CsCl-type SiRu in Pm-3m
functional: WC
average volume per atom: 12 Å³ per atom

La2ScAlO6 in P4/mmm
functional: PBEsol
CBM effective mass: 0.57 m_e

Al2 Mg1 in Fd-3m, no. 227, -0.75% isotropic strain within the (001) plane
functional: PBE
average volume per atom: 19 Å³ per atom

Hg2STe in R3m, +0.75% uniaxial strain along [11-20]
functional: LDA
a-axis length: 4.323 angstrom
lattice constant c: 21.28 angstrom
volumetric mass density: 8.065 g/cm³
average nearest-neighbor distance: 2.585 angstrom
shortest Hg nearest-neighbour distance: 2.503 angstrom
distance from Hg to its farthest first-shell neighbor: 2.776 angstrom

ordered Si0.125Ge0.875 in Pmm2, no. 25
functional: LDA
formation energy per atom: 0.0 eV per atom

Ag1 Li1 Se1 in P4/nmm, no. 129, -1% isotropic strain within the (001) plane
functional: PBEsol
a-axis length: 3.943 angstrom

Al1 Cu1 Nb2 in Pmmm, no. 47, +1% equibiaxial strain in (001), other strain components zero
functional: LDA
near-Fermi-level density of states (DOS, window half-width ≈ 0.2 eV): 0.687 states/eV per atom

Mn3 O9 Rb2 Sn1 in P6_3/m, no. 176
functional: PBE+U
maximum atom-resolved spin moment: 3.150 μB

As1 Au1 Bi1 Cl1 in R3m, no. 160
functional: PBE+D3(BJ)
average volume per atom: 29 Å³ per atom

Cu in Fm-3m, no. 225
functional: PBE
near-Fermi-level density of states (DOS, window half-width ≈ 0.2 eV): 0.291 states/eV per atom
average v_F: 11.02 10⁵ m/s

Al3 La2 Pb1 in Pmm2, no. 25
functional: r2SCAN
formation energy per atom: -0.6 eV per atom

Ca1 O3 Ti1 in R3m, no. 160
functional: PET-OMat-S (machine-learned potential)
lowest optical-branch frequency at the BZ center (negative for an imaginary mode): 41.47 cm-1